{"formula": "rhombohedral Zr3SeS5", "sg": "R3", "case": "+1% isotropic strain within the (0001) plane", "xc": "rVV10", "calculated minimum direct band gap [eV]": 1.265}